| compound | symmetry | case | functional | remark | result |
|---|---|---|---|---|---|
| (11-20)-oriented Cs4KH5 surface | #166 | thickness t = 6.5 Å | PBEsol | - | calculated band gap 1.72 eV |
| Ra2Si | Fm-3m | (311) surface, 9.7 Å film | HSE06 | - | calculated band gap 0.00 eV |
| TiAg2Cu3Al4 | #8 | neutral Ag vacancy (13-fold site), 30-atom supercell, elemental reference states | HSE06 | doubtful: it includes the strain energy of another functional's geometry | formation energy 0.29 eV |
| TeAsI | #11 | nanosheet, 1L | PBEsol+D3(BJ) | - | calculated band gap 1.19 eV |
| MgIr2Zn6 | - | film, in (11-20) orientation,, t_film ≈ 7 Å, surface ∥ parent {10-10}_hex, In replacing the outermost Zn | LDA | - | workfunction 4.39 eV |
| VGa4 | #229 | - | r2SCAN | - | total magnetic moment per atom 0.17 μ_B/atom |
| In6Te2Se3S | #156 | Pb atom occupying an In lattice site (site 6 of 6), sublattice concentration 1/18 | PBEsol+D3 | - | calculated energy separation between the highest filled and lowest empty states 0.000 eV |
| Au7CdAg2 | C2/m | - | vdW-DF | - | density of states within about 0.4 eV of the Fermi energy 0.258 states/eV per atom |